Within DFT-PBEsol, Mg₂CdO₃ (space group P3m1) is found to have a density of 4.350 g/cm^3, an average distance from each atom to its closest neighbor of 2.017 Å, a lattice parameter a of 3.319 Å, a lattice parameter c of 16.73 Å and a Mg-site bond length averaged over the 4 nearest neighbours of 2.004 Å.